Simulation summary

r²SCAN+U, scaled to measurement predicts that CaInI3 (Cmcm) has a Mn²⁺ emission energy (r2SCAN+U) of 1.92 eV.
r²SCAN+U, scaled to measurement gives monoclinic Sr2CaWO6 a Mn²⁺ emission energy (r2SCAN+U) of 1.86 eV.
r²SCAN+U, scaled to measurement gives triclinic Sr14Nb6O29 (P1) a Mn²⁺ emission energy (r2SCAN+U) of 1.85 eV.
r²SCAN+U, scaled to measurement predicts that tetragonal Cs3Mg2F7 (I4/mmm) has a Mn²⁺ emission energy (r2SCAN+U) of 2.15 eV.
r²SCAN+U, scaled to measurement predicts that MgGeTeO6 (P-31c) has a Mn²⁺ emission energy (r2SCAN+U) of 2.04 eV.
r²SCAN+U, scaled to measurement predicts that zinc-blende ZnS has a Mn²⁺ emission energy (r2SCAN+U) of 2.25 eV.
r²SCAN+U, scaled to measurement gives rhombohedral CaGa2O(BO3)2 (R32) a Mn²⁺ emission energy (r2SCAN+U) of 2.16 eV.
r²SCAN+U, scaled to measurement predicts that tetragonal Rb4Zn3F10 (I4/mmm) has a Mn²⁺ emission energy (r2SCAN+U) of 2.12 eV.
r²SCAN+U, scaled to measurement predicts that monticellite (CaMgSiO4) (ion: Mn2+, site: Ca) has a Mn²⁺ emission energy (r2SCAN+U) of 2.233 eV.
r²SCAN+U, scaled to measurement predicts that rhombohedral Ca3Al2O6 (R-3) has a Mn²⁺ emission energy (r2SCAN+U) of 1.75 eV.
r²SCAN+U, scaled to measurement predicts that sodalite-type Ca4Al6O13 (ion: Mn2+, site: Al) has a Mn²⁺ emission energy (r2SCAN+U) of 2.318 eV.
r²SCAN+U, scaled to measurement predicts that Mg2Ga2Te2S3 (P-3m1) has a Mn²⁺ emission energy (r2SCAN+U) of 1.74 eV.
r²SCAN+U, scaled to measurement gives cubic CaSiF6 (Fm-3m) a Mn²⁺ emission energy (r2SCAN+U) of 2.51 eV.
r²SCAN+U, scaled to measurement gives orthorhombic MgZn2S3 (Cmc21) (ion: Mn2+, site: Zn) a Mn²⁺ emission energy (r2SCAN+U) of 2.285 eV.
r²SCAN+U, scaled to measurement gives LiMgPO4 (Pnma) a Mn²⁺ emission energy (r2SCAN+U) of 1.91 eV.
r²SCAN+U, scaled to measurement gives ZnSO4 (Pnma) a Mn²⁺ emission energy (r2SCAN+U) of 1.81 eV.
r²SCAN+U, scaled to measurement predicts that cubic Mg3ZnO4 (P-43m) has a Mn²⁺ emission energy (r2SCAN+U) of 2.52 eV.
r²SCAN+U, scaled to measurement gives trigonal BaCa2MgSi2O8 (P-3) a Mn²⁺ emission energy (r2SCAN+U) of 1.88 eV.
r²SCAN+U, scaled to measurement predicts that rock-salt MgS has a Mn²⁺ emission energy (r2SCAN+U) of 1.89 eV.
r²SCAN+U, scaled to measurement gives trigonal NaCaAlF6 (P-31c) a Mn²⁺ emission energy (r2SCAN+U) of 2.42 eV.
r²SCAN+U, scaled to measurement predicts that tetragonal Li2ZnSiS4 (I-4) has a Mn²⁺ emission energy (r2SCAN+U) of 2.02 eV.
r²SCAN+U, scaled to measurement gives Ca3Ga3NbSi2O14 (P321) a Mn²⁺ emission energy (r2SCAN+U) of 2.06 eV.
r²SCAN+U, scaled to measurement predicts that triclinic Na2Mg5(PO4)4 (P-1) has a Mn²⁺ emission energy (r2SCAN+U) of 1.89 eV.
r²SCAN+U, scaled to measurement predicts that orthorhombic BaZnF4 (Cmc21) (remark: relaxed in a higher quartet, so perhaps too high) has a Mn²⁺ emission energy (r2SCAN+U) of 2.01 eV.
r²SCAN+U, scaled to measurement predicts that cubic Mg6TiO8 (Fm-3m) has a Mn²⁺ emission energy (r2SCAN+U) of 1.72 eV.
r²SCAN+U, scaled to measurement predicts that CaBe2N2 (P-3m1) has a Mn²⁺ emission energy (r2SCAN+U) of 1.59 eV.
r²SCAN+U, scaled to measurement predicts that monoclinic CaSbF5 (Cc) has a Mn²⁺ emission energy (r2SCAN+U) of 2.07 eV.
r²SCAN+U, scaled to measurement predicts that hexagonal BaYZn3GaO7 (P63mc) has a Mn²⁺ emission energy (r2SCAN+U) of 2.25 eV.
r²SCAN+U, scaled to measurement predicts that olivine-type CaYGaO4 has a Mn²⁺ emission energy (r2SCAN+U) of 1.79 eV.
r²SCAN+U, scaled to measurement predicts that rhombohedral CaGeF6 (R-3) has a Mn²⁺ emission energy (r2SCAN+U) of 2.36 eV.
r²SCAN+U, scaled to measurement predicts that orthorhombic Zn3WN4 (Pmn21) has a Mn²⁺ emission energy (r2SCAN+U) of 2.20 eV.
r²SCAN+U, scaled to measurement gives rhombohedral Ag2Cd3Cl8 (R-3m) a Mn²⁺ emission energy (r2SCAN+U) of 1.84 eV.